First-principles data

crystal  case  functional  remark  result
W(110), with half a layer of O in threefold hollows (2×1)  reaction Ru(tmm)(CO)3 → Ru(tmm)(CO)2* + CO* (Ru(tmm)(CO)3 = tricarbonyl(trimethylenemethane)ruthenium), 1.13 nm² cell  optB88-vdW//r2SCAN+rVV10  r2SCAN+rVV10 missed its lab check on barriers; a lower path may exist; the saddle may be that of another motion  saddle-point energy relative to the isolated reactants -0.60 eV
bare TiN(100)  reaction [C6H6N]* + CCTBA → [C6H6N]Co2(CO)5(C6H10)* + CO (CCTBA = dicobalt hexacarbonyl tert-butylacetylene) at a full inhibitor layer of aniline (bound by aniline → C6H6N* + ½ H2; 4.5 per nm²), less one molecule per cell,, 1.78 nm² cell  optB88-vdW//r2SCAN+rVV10  not checked against measurements; from a constrained structure, not a true saddle  saddle-point energy relative to the isolated reactants 1.68 eV; reaction barrier from the adsorbed state 2.76 eV
amorphous Al₂O₃ with 7.2×10¹⁴ OH/cm²  reaction [C8H17O3P]H* + MoO2Cl2 → [C8H17O3P]MoO2Cl* + HCl at a full inhibitor layer of octylphosphonic acid (bound by OctPO3H2 → OctPO3H2*; 4.5 per nm²), less one molecule per cell,, in-plane cell area 1.11 nm²  optB88-vdW//r2SCAN+rVV10  not checked against measurements; from a constrained structure, not a true saddle; one patch of a glass that a learned potential made; the products lie above the transition state; the reference layer relaxed to a lower form; the slab has a lower form  saddle-point energy relative to the isolated reactants -0.37 eV
amorphous SiO₂ with 4.1×10¹⁴ OH/cm²  reaction O-[C5H10F3Si]* + MoO2Cl2 → O-MoOCl2(O[C5H10F3Si])* at a full inhibitor layer of (dimethylamino)dimethyl(3,3,3-trifluoropropyl)silane (bound by SiMe2(C2H4CF3)(NMe2) + H* → SiC5H10F3* + C2H7N; 2.1 per nm²), in-plane cell area 1.45 nm²  ωB97M-V//r2SCAN+rVV10  not checked against measurements; an unconfirmed saddle; one patch of a glass that a learned potential made; the slab has a lower form  saddle-point energy relative to the isolated reactants 1.33 eV; reaction barrier from the adsorbed state 1.87 eV
(110)-oriented Mo with a (2×1) superstructure of O in threefold hollows (one O per two surface Mo atoms)  reaction MoO2Cl2 → MoO2Cl* + Cl* at a full inhibitor layer of butanethiol (bound by BuSH → C4H9S* + ½ H2; 5.0 per nm²), less one molecule per cell,, in-plane cell area 1.82 nm²  r2SCAN+rVV10  not checked against measurements; from a constrained structure, not a true saddle; the reference layer relaxed to a lower form; the top may be a constrained point on the way into the layer  saddle-point energy relative to the isolated reactants -0.30 eV; inhibitor-induced shift in transition-state energy (inhibited minus uninhibited surface, each at its best site) 1.83 eV
clean Cu(100)  reaction Hf(NMe2)4 → Hf(NMe2)3* + NMe2* (Hf(NMe2)4 = tetrakis(dimethylamido)hafnium) at a full inhibitor layer of butanethiol (bound by BuSH → C4H9S* + ½ H2; 5.9 per nm²), less one molecule per cell,, in-plane cell area 1.01 nm²  r2SCAN+rVV10  not checked against measurements; a surface atom is drawn up, over an unknown barrier; from a constrained structure, not a true saddle; its electronic state is in doubt; the reference layer relaxed to a lower form  saddle-point energy relative to the isolated reactants 3.77 eV; reaction barrier from the adsorbed state 4.45 eV
clean Ru(0001)  reaction Co(iPr-amd)2 → C16H33CoN4* + H* (by C-H scission; Co(iPr-amd)2 = bis(N,N'-diisopropylacetamidinato)cobalt), in-plane cell area 1.57 nm²  rev-vdW-DF2//r2SCAN+rVV10  r2SCAN+rVV10 missed its lab check on barriers  saddle-point energy relative to the isolated reactants -3.52 eV
a-Si₃N₄ slab terminated by NH₂ (4.3 nm⁻²) and NH (4.3 nm⁻²)  reaction [C6H5O]* + Ru(EtCp)2 → EtCp* + [C6H5O]Ru(EtCp) (Ru(EtCp)2 = bis(ethylcyclopentadienyl)ruthenium) at a full inhibitor layer of phenol (bound by phenol → C6H5O* + H*; 1.7 per nm²), in-plane cell area 1.16 nm²  HSE06-D3(BJ)//r2SCAN+rVV10  not checked against measurements; from a constrained structure, not a true saddle; its edge-sharing tetrahedra may be unusually reactive; one patch of a glass that a learned potential made; the slab has a lower form  saddle-point energy relative to the isolated reactants 4.77 eV; reaction barrier from the adsorbed state 5.97 eV
hydroxylated monoclinic ZrO₂ (1̄11) surface with a bridging OH density of 4.5 nm⁻²  reaction Ru(tmm)(CO)3 → Ru(tmm)(CO)2* + CO (Ru(tmm)(CO)3 = tricarbonyl(trimethylenemethane)ruthenium) at a full inhibitor layer of ethanol (bound by EtOH + OH* → C2H5O* + H2O; 4.5 per nm²), in-plane cell area 1.33 nm²  ωB97M-V//r2SCAN+rVV10  not checked against measurements; a higher saddle may lie on the way; from a constrained structure, not a true saddle; the constraint may raise the top  saddle-point energy relative to the isolated reactants 2.52 eV; reaction barrier from the adsorbed state 3.13 eV; inhibitor-induced shift in transition-state energy (inhibited minus uninhibited surface, each at its best site) 1.83 eV
amorphous HfO₂ with 6.7×10¹⁴ OH/cm²  reaction [C7H5O2]* + Hf(NMe2)4 → NMe2* + [C7H5O2]Hf(NMe2)3* (Hf(NMe2)4 = tetrakis(dimethylamido)hafnium) at a full inhibitor layer of benzoic acid (bound by PhCOOH + OH* → C7H5O2* + H2O; 5.0 per nm²), less one molecule per cell,, in-plane cell area 1.19 nm²  r2SCAN+rVV10  not checked against measurements; from a constrained structure, not a true saddle; one patch of a glass that a learned potential made  saddle-point energy relative to the isolated reactants 2.75 eV; reaction barrier from the adsorbed state 3.51 eV
Si(100)-(2×1), with one H on each dimer atom, carrying the product of Si-H* + MoO2Cl2 → Si-MoO2Cl* + HCl (with one of its O inserted into a bond of the surface)  reaction MoOCl(μ-O)* + H2 → MoHO(μ-O)* + HCl, 1.18 nm² cell  r2SCAN+rVV10  not checked against measurements; a barrierless path may exist; a lower path may exist; a spin crossing wasn't calculated; a structure isn't fully relaxed; the precursor's own reaction is doubtful  saddle-point energy relative to the isolated reactants 1.17 eV
OH-terminated wz-CoO(0001), 5.7 bridge-bonded OH per nm², a model for cobalt's native oxide  reaction C4H9O3P* + H* + H2O → BuPO3H2 + OH* at a full inhibitor layer of butylphosphonic acid (bound by BuPO3H2 → PC4H10O3* + H*; 2.8 per nm²), in-plane cell area 1.40 nm²  r2SCAN+rVV10  this method missed its lab check on layers' densities and losses; a higher saddle may lie on the way; an unconfirmed saddle  saddle-point energy relative to the isolated reactants 0.69 eV